DFT results

According to r²SCAN ΔSCF, S on Si's site next to Se on Si's site in diamond cubic Si in Fd-3m (charge 0, atom: S with 3 Si at 2.30 Å, part of the defect) (remark: such values missed their lab check, which had only other elements; one k-point can split like atoms by about 0.3 eV) has a S 2p initial-state CLS vs. S_Si (q = 0) of -0.74 eV.